polar orthorhombic (Pca21) HfO2 with Al on 12.5% of the cation sites, Ge on 6.25% of the cation sites and compensating vacancies on 3.12% of the O sites, stress-free, one quasi-random Hf26Al4Ge2O62 cell | HSE06 (remark: not checked against measurements; the polar phase is strongly distorted) | lattice constant a: 5.239 Å | b-axis lattice parameter: 4.993 Å | c-axis lattice parameter: 5.007 Å
random bcc W0.917Ti0.083 alloy | r²SCAN | lattice constant a: 3.166 Å | mean Ti-Ti bond length: 2.778 Å | average Ti-W nearest-neighbor distance: 2.751 Å | mean W-W bond length: 2.740 Å
wurtzite AlN with Dy on 16.7% of the cation sites, stress-free, one quasi-random Al40Dy8N48 cell | r²SCAN (remark: not checked against measurements) | lattice constant a: 3.227 Å | c-axis lattice parameter: 5.094 Å
polar Pca2₁ phase of Hf₀.₅Zr₀.₅O₂ with 12.5 cat.% Yb and compensating vacancies on 3.12% of O sites, zero external stress, random alloy modelled by one Hf₁₄Zr₁₄Yb₄O₆₂ SQS | LDA (remark: not checked against measurements) | lattice constant a: 5.187 Å | b-axis lattice parameter: 5.028 Å | c-axis lattice parameter: 5.067 Å
Pca2₁ Hf₀.₅Zr₀.₅O₂ with 12.5% V on cation sites and 6.25% N on anion sites, zero external stress, random alloy modelled by one Hf₁₄Zr₁₄V₄O₆₀N₄ SQS | LDA (remark: not checked against measurements) | lattice constant a: 5.223 Å | b-axis lattice parameter: 4.967 Å | c-axis lattice parameter: 5.005 Å
wurtzite AlN, (0001) film at -2% biaxial strain | r²SCAN+rVV10 (remark: not checked against measurements) | lattice constant a: 3.042 Å | c-axis lattice parameter: 5.025 Å
hexagonal wurtzite Zn₀.₆₇Mg₀.₃₃O with 4.17% anion-site S doping, zero external stress, random alloy modelled by one Zn₃₂Mg₁₆O₄₆S₂ SQS | r²SCAN (remark: not checked against measurements) | lattice constant a: 3.270 Å | c-axis lattice parameter: 5.212 Å
Al-doped polar orthorhombic (Pca2_1) HfO₂ with Al on 6.25% of cation sites, compensating vacancies on 1.56% and uncompensated vacancies on 3.12% of the O sites, zero external stress, random alloy modelled by one Hf₃₀Al₂O₆₁ SQS | r²SCAN (remark: not checked against measurements) | lattice constant a: 5.227 Å | b-axis lattice parameter: 5.001 Å | c-axis lattice parameter: 5.025 Å
layered hexagonal (held flat) AlN with B on 16.7% of the cation sites, clamped to the wurtzite phase's (0001) plane at +2% biaxial strain, one quasi-random Al40B8N48 cell | r²SCAN+rVV10 (remark: not checked against measurements) | lattice constant a: 3.079 Å | c-axis lattice parameter: 4.618 Å
polar orthorhombic (Pca21) HfO2 with Y on 6.25% of the cation sites and compensating vacancies on 1.56% of the O sites, (111) film at +1% biaxial strain, one quasi-random Hf30Y2O63 cell | LDA (remark: not checked against measurements) | lattice constant a: 5.211 Å | b-axis lattice parameter: 5.014 Å | c-axis lattice parameter: 5.047 Å
perovskite-structured LaLuO₃, (001) film, -1% epitaxial strain, P21/m structure, pseudocubic cell with a ≤ b | LDA (remark: not checked against measurements) | a: 4.063 Å | unit cell parameter b: 4.063 Å | c-axis lattice constant: 4.142 Å | volume per f.u.: 68.36 Å3 | average bond angle at the anions bridging octahedra: 142.5 deg | maximum deviation of the cell angles from 90°: 1.7 deg
wurtzite ZnO with 25% Cd on the cation sublattice, (0001)-oriented film at +3% biaxial strain, single Zn₃₆Cd₁₂O₄₈ special quasirandom structure | LDA (remark: not checked against measurements) | lattice constant a: 3.376 Å | c-axis lattice parameter: 5.059 Å